Calculated properties

| crystal | space group | method | result |
|---|---|---|---|
| BMn6Si2 | P-62m, No. 189 | r²SCAN | width of the hyperbolic energy window 0.00 eV; C* (CIE L*C*h) 6; CIELAB L* 76.7; a* value 1; CIELAB yellow-blue coordinate b* 6; plasma energy (minimum over polarisation directions) 3.06 eV |
| Sc6Sn2O | P-3m1 | r²SCAN | width of the hyperbolic energy window 0.00 eV; C* (CIE L*C*h) 5; CIELAB L* 72; a* value 0.00; CIELAB yellow-blue coordinate b* 5; plasma energy (minimum over polarisation directions) 1.98 eV |
| Zr2Ti2N3 | C2/m | r²SCAN | width of the hyperbolic energy window 0.00 eV; C* (CIE L*C*h) 2; CIELAB L* 77.9; a* value -2; CIELAB yellow-blue coordinate b* -1; plasma energy (minimum over polarisation directions) 3.31 eV |
| C3Nb2V2 | C2/m, No. 12 | r²SCAN | width of the hyperbolic energy window 0.00 eV; C* (CIE L*C*h) 4; CIELAB L* 77; a* value 3; CIELAB yellow-blue coordinate b* 2.6; plasma energy (minimum over polarisation directions) 3.62 eV |
| GeIrNdSi | Cmcm, No. 63 | r²SCAN | width of the hyperbolic energy window 0.00 eV; C* (CIE L*C*h) 9; CIELAB L* 74; a* value -1; CIELAB yellow-blue coordinate b* 9; plasma energy (minimum over polarisation directions) 3.07 eV |
| Bi2MnTi4 | I4/mcm, No. 140 | r²SCAN+rVV10 | width of the hyperbolic energy window 0.00 eV; C* (CIE L*C*h) 2; CIELAB L* 77; a* value 2; CIELAB yellow-blue coordinate b* 1; plasma energy (minimum over polarisation directions) 1.09 eV |
| AlV | Cmmm, No. 65 | r²SCAN | width of the hyperbolic energy window 0.00 eV; C* (CIE L*C*h) 1; CIELAB L* 78; a* value -1; CIELAB yellow-blue coordinate b* 1; plasma energy (minimum over polarisation directions) 2.50 eV |
| Bi5MnNd3 | P63/mcm, No. 193 | r²SCAN+rVV10 | width of the hyperbolic energy window 0.00 eV; C* (CIE L*C*h) 2; CIELAB L* 78.2; a* value -1; CIELAB yellow-blue coordinate b* 2; plasma energy (minimum over polarisation directions) 2.23 eV |
| Ag2Pd5Sn | I4/mmm, No. 139 | r²SCAN | width of the hyperbolic energy window 0.00 eV; C* (CIE L*C*h) 4.8; CIELAB L* 83; a* value 0.00; CIELAB yellow-blue coordinate b* 5; plasma energy (minimum over polarisation directions) 3.30 eV |
| Sc3SbSe2 | C2/c | r²SCAN | width of the hyperbolic energy window 0.00 eV; C* (CIE L*C*h) 4; CIELAB L* 61; a* value -2; CIELAB yellow-blue coordinate b* -4; plasma energy (minimum over polarisation directions) 3.33 eV |
| Au2SnTm2 | P42/mnm, No. 136 | r²SCAN | width of the hyperbolic energy window 0.00 eV; C* (CIE L*C*h) 3.8; CIELAB L* 83; a* value -3; CIELAB yellow-blue coordinate b* 3; plasma energy (minimum over polarisation directions) 2.82 eV |
| Cu2Sn | P4/nmm | r²SCAN | width of the hyperbolic energy window 0.00 eV; C* (CIE L*C*h) 5; CIELAB L* 83; a* value 4; CIELAB yellow-blue coordinate b* -3; plasma energy (minimum over polarisation directions) 7.41 eV |
| GePrSi | Imma, No. 74 | r²SCAN | width of the hyperbolic energy window 0.00 eV; C* (CIE L*C*h) 4; CIELAB L* 81; a* value 1; CIELAB yellow-blue coordinate b* 4; plasma energy (minimum over polarisation directions) 4.28 eV |
| Y4InTe3 | Cmmm | r²SCAN | width of the hyperbolic energy window 0.00 eV; C* (CIE L*C*h) 6; CIELAB L* 65; a* value 1; CIELAB yellow-blue coordinate b* 6; plasma energy (minimum over polarisation directions) 3.26 eV |
| Ge7Ir5 | I4mm, No. 107 | r²SCAN | width of the hyperbolic energy window 0.00 eV; C* (CIE L*C*h) 4; CIELAB L* 74.4; a* value -3; CIELAB yellow-blue coordinate b* 3; plasma energy (minimum over polarisation directions) 2.34 eV |
| Pd3Zn5 | P4/mmm, No. 123 | r²SCAN | width of the hyperbolic energy window 0.00 eV; C* (CIE L*C*h) 7; CIELAB L* 86; a* value 1; CIELAB yellow-blue coordinate b* 7; plasma energy (minimum over polarisation directions) 6.12 eV |
| BaBiSb | P21/m, No. 11 | r²SCAN | width of the hyperbolic energy window 0.00 eV; C* (CIE L*C*h) 3; CIELAB L* 76; a* value 0.00; CIELAB yellow-blue coordinate b* 3; solar absorptance of a flat surface 50 % |
| BaSnSb2 | I4/mcm | r²SCAN+rVV10 | width of the hyperbolic energy window 0.00 eV; C* (CIE L*C*h) 2; CIELAB L* 73; a* value 2; CIELAB yellow-blue coordinate b* -1; plasma energy (minimum over polarisation directions) 1.44 eV |
| Al2InPd5 | I4/mmm, No. 139 | r²SCAN | width of the hyperbolic energy window 0.00 eV; C* (CIE L*C*h) 11.8; CIELAB L* 81; a* value 0.00; CIELAB yellow-blue coordinate b* 12; plasma energy (minimum over polarisation directions) 5.75 eV |
| In2S6Ta3 | R32, No. 155 | r²SCAN | width of the hyperbolic energy window 0.36 eV; C* (CIE L*C*h) 13; CIELAB L* 62.2; a* value 7; CIELAB yellow-blue coordinate b* -11; plasma energy (minimum over polarisation directions) 0.54 eV |
| MoRu3 | P63/mmc, No. 194 | r²SCAN | width of the hyperbolic energy window 0.00 eV; C* (CIE L*C*h) 3; CIELAB L* 83.9; a* value 1; CIELAB yellow-blue coordinate b* -3; plasma energy (minimum over polarisation directions) 5.28 eV |
| Cu2GeSe2Te | Imm2, No. 44 | r²SCAN | width of the hyperbolic energy window 0.00 eV; C* (CIE L*C*h) 2; CIELAB L* 63; a* value -2; CIELAB yellow-blue coordinate b* -2; solar absorptance of a flat surface 64 % |
| Mn6Sn6Zr | P6/mmm, No. 191 | r²SCAN | width of the hyperbolic energy window 0.00 eV; C* (CIE L*C*h) 2; CIELAB L* 78.8; a* value -1; CIELAB yellow-blue coordinate b* 2; plasma energy (minimum over polarisation directions) 1.65 eV |
| CrTe6Ti3 | R-3, No. 148 | r²SCAN | width of the hyperbolic energy window 0.00 eV; C* (CIE L*C*h) 3; CIELAB L* 69; a* value 2; CIELAB yellow-blue coordinate b* 2; plasma energy (minimum over polarisation directions) 0.96 eV |